Computed values

compound & space group & system & functional & remark & result \\
\hline
amorphous In-Ga-Zn oxide (In:Ga:Zn = 2:1:2) & - & O atom (bonded to 1 In, 1 Ga and 1 Zn at 1.93 to 2.10 Å), defect-free, quenched sample 7 & LAK on r²SCAN geometries & such values missed their lab check; a learned potential made the glass & nuclear quadrupole coupling constant C_Q of ¹⁷O 2.91 MHz \\
Mo(110), with half a layer of O in threefold hollows (2×1) & - & Zr atom (in C9H24N3Zr; bonded to 3 N, H and C, and to 2 O of the surface) of reacted Zr(NEtMe)4 (split into C9H24N3Zr (on Mo and O) and C3H8N (on Mo)), coverage 0.55 per nm² & RPBE ΔSCF on r²SCAN+rVV10 geometries & not checked against measurements; other products may be lower; less sure for a transition metal in a compound & core-level Zr 3d5/2 binding-energy shift (relative to Zr bonded to 4 N in gaseous Zr(NEtMe)4, after adding the adsorbate-free surface's work function) 0.37 eV \\
zircon-type HfSiO₄ & - & Al-for-Si substitution complexed with a P-for-Si substitution (Al_Si–P_Si), charge +1, spin 1/2, about Cs symmetry, nucleus: Hf with 8 O at 2.10 to 2.33 Å, 2.33 Å from the atom with the most spin & HSE & - & Voronoi spin population of the atom -0.009 electrons; atomic p spin population ρp (PAW sphere) -0.001 electrons; atomic d spin population ρd (PAW sphere) -0.009 electrons \\
ordered Hf₀.₅Zr₀.₅O₂ & Pc, No. 7 & La-for-Hf substitution complexed with a Si-for-Hf substitution (La_Hf–Si_Hf), polar orthorhombic phase, Hf and Zr in alternate (001) planes, charge 0, spin 1/2, about C1 symmetry, nucleus: Si with 4 O at 1.66 to 1.69 Å, part of the defect, 3.0 Å from the atom with the most spin & r²SCAN on HSE06 geometries & a lower, rearranged state exists & Voronoi spin population of the atom -0.003 electrons \\